First-principles data

NaAu3HfSe4 in P-43m by r²SCAN+rVV10 => formation energy -0.61 eV/atom
CuNb2S4 in Pmc21, orthorhombic by DFT-PBE => formation energy -0.99 eV/atom
WPt3 in P63/mmc by DFT-PBE => formation energy -0.22 eV/atom
CsTaN2 in I-42d, tetragonal by DFT-PBE => formation energy -0.91 eV/atom
Ba4Co2Sc2O11 in R-3m, rhombohedral by r²SCAN+U => formation energy -2.71 eV/atom
Li3MnNbO5 in P-1 by r²SCAN+U => formation energy -2.50 eV/atom
Li4Ni3NbO8 in R-3m, rhombohedral by DFT (r2SCAN) => formation energy -1.95 eV/atom
P4S3I2 in R3m by r²SCAN+D4 => formation energy -0.10 eV/atom
K3Au3Sb2 in R-3m, rhombohedral by r²SCAN+rVV10 => formation energy -0.51 eV/atom
Sr2Ir2GeAs in P21, monoclinic by DFT (r2SCAN) => formation energy -0.78 eV/atom
NaAlF4 in Cmcm, orthorhombic by DFT (r2SCAN) => formation energy -3.61 eV/atom
Ti2O3 in C2/c by r²SCAN+U => formation energy -3.13 eV/atom; vs measured: Ti2O3 (β, R-3c): formation enthalpy = -1520.9 kJ/mol (298 K)
Sc3Hf2Si3 in P63/mcm, hexagonal by DFT (r2SCAN) => formation energy -0.76 eV/atom
Th2OsN4 in I4/mmm, tetragonal by DFT-PBEsol => formation energy -1.13 eV/atom
Sb3O4Cl in P2/c, monoclinic by DFT (r2SCAN) => formation energy -1.37 eV/atom
Sm2BeB2O7 in P212121, orthorhombic by hybrid DFT (HSE06) => formation energy -3.10 eV/atom
Y4Ge2BrCl3 in Pm, monoclinic by HSEsol => formation energy -1.81 eV/atom
fluorite TiO2 in Fm-3m, cubic by DFT-PBE => formation energy -2.74 eV/atom; vs measured: TiO2 (phase not stated): formation enthalpy = -218 kcal/mol, or -3.151 eV/atom (298 K)
CaRu3B2 in P6/mmm, hexagonal by DFT (r2SCAN) => formation energy -0.29 eV/atom
AlSn2PO6 in P-31c, trigonal by DFT (r2SCAN) => formation energy -2.13 eV/atom
CuFe3O6 in R32, rhombohedral by DFT (r2SCAN) => formation energy -1.37 eV/atom
Co3NiB4 in Pmm2, orthorhombic by DFT (r2SCAN) => formation energy -0.26 eV/atom
Se in Pm-3m, cubic by r²SCAN+D3 => formation energy 0.22 eV/atom; vs measured: Se (amorphous, vitreous): formation enthalpy = 5 kJ/mol (298 K)
NaInSeS in R3m, rhombohedral by DFT (r2SCAN) => formation energy -1.05 eV/atom
TmLuO3 in R32, rhombohedral by DFT (r2SCAN) => formation energy -3.87 eV/atom
LiLu2O3(OH) in Pm, monoclinic by PBE0 => formation energy -2.73 eV/atom
CaCo4O5 in R-3m by r²SCAN+U => formation energy -1.60 eV/atom
Pb2SnF6 in Cmcm, orthorhombic by DFT-PBE => formation energy -2.32 eV/atom
AlVO3 in R-3, rhombohedral by DFT (r2SCAN) => formation energy -2.95 eV/atom
Sr2Cu9Ga8 in R-3m, rhombohedral by DFT (r2SCAN) => formation energy -0.19 eV/atom
HgFe2Se4 in I-4, tetragonal by r²SCAN+rVV10 => formation energy -0.29 eV/atom
Tm2S3 in R-3, rhombohedral by DFT (r2SCAN) => formation energy -2.38 eV/atom